DFT results

PBEsol predicts that a neutral Pt vacancy in TaRu2Pt (P4/mmm) (32-atom cell) has a density of electronic states g(E) within roughly 0.4 eV on either side of the Fermi level of 0.807 states/eV per atom. LDA predicts that a 2D slab of HBiSe2O6 (Cc) (3-layer) has a harmonic mean of the directional hole effective masses of 2.553 m0. PBEsol predicts that a 2D slab of hafnium(IV) selenide (HfSe2) has a VBM depth below vacuum of 5.46 eV. SCAN+rVV10 gives Te(S) (site 2 of 3) in BeZn5S3Se3 (Cm) (1 of 9 replaced) (remark: doubtful: it includes the strain energy of another functional's geometry) an energy of substitution of 1.35 eV.